First-principles data

With r2SCAN+rVV10, we obtain for Ba2SiS4 [Pnma] a volume of 25.9 Å³ per atom.
Calculations on a random alloy of FePt₁₋ₓPdₓ (x = 0.75) [P4/mmm, no. 123] with r2SCAN meta-GGA yield a volume of 13.8 Å³ per atom.